Compound & Space group & System & Functional & Remark & Result \\
\hline
Sn2Zn4SiGeN8 & P1, triclinic & - & PBE+D3 & - & hole eff. mass (directional harmonic avg.) 0.492 m_0 \\
Zn3Mg5Cd2Te10 & Pm, monoclinic & - & DFT (LDA) & - & hole eff. mass (directional harmonic avg.) 0.298 m_0 \\
MoSeTe & P63mc & - & WC & - & hole eff. mass (directional harmonic avg.) 1.104 m_0 \\
ordered Sn0.0625Ge0.3125Si0.625 & P1, triclinic & - & AM05 & - & hole eff. mass (directional harmonic avg.) 0.157 m_0; mixing enthalpy with respect to Cm Sn3Si5 and Cm Ge3Si5 11.01 meV per atom \\
GeSc2Se2S2 & Imm2, orthorhombic & - & DFT-PBE & doubtful & hole eff. mass (directional harmonic avg.) 0.557 m_0 \\
Mg2HgZnSe4 & Cm & - & DFT-PBEsol & - & hole eff. mass (directional harmonic avg.) 0.358 m_0; Hill shear modulus 16.34 GPa; aggregate Young's modulus Y (VRH) 44.35 GPa \\
TiBr2Cl2 & C2, monoclinic & - & DFT (LDA) & doubtful & hole eff. mass (directional harmonic avg.) 1.301 m_0 \\
Sn2SiGeO8 & Immm, orthorhombic & - & DFT (LDA) & - & hole eff. mass (directional harmonic avg.) 1.334 m_0; Hill shear modulus 124.4 GPa; aggregate Young's modulus Y (VRH) 316.5 GPa; ω_max(Γ) of the simulation cell 819.6 cm⁻¹ \\
ordered SnS0.5Se1.5 & C2/m, monoclinic & atomically thin sheet, 1 layer & rSCAN & - & hole eff. mass (directional harmonic avg.) 0.359 m_0 \\
GeSe & - & atomically thin sheet & revPBE & - & hole eff. mass (directional harmonic avg.) 0.207 m_0 \\
Mo2CaBaO8 & I-4, tetragonal & - & DFT-PBE & doubtful & hole eff. mass (directional harmonic avg.) 2.513 m_0 \\
SnZn2SiN4 & Pc, monoclinic & - & PW91 & - & hole eff. mass (directional harmonic avg.) 0.519 m_0 \\
CsCrAs2Te7 & C2 & - & DFT-PBE & doubtful: the gap is so narrow that the bands may be inverted & hole eff. mass (directional harmonic avg.) 2.027 m_0 \\
ScSbSe2Te & R3m & - & DFT-r2SCAN & - & hole eff. mass (directional harmonic avg.) 0.473 m_0 \\
ZrHfCs4I7Br5 & P1, triclinic & - & DFT-r2SCAN & doubtful & hole eff. mass (directional harmonic avg.) 0.778 m_0 \\
ordered InP0.75Sb0.25 & P-43m, cubic & - & LAK & - & hole eff. mass (directional harmonic avg.) 0.132 m_0 \\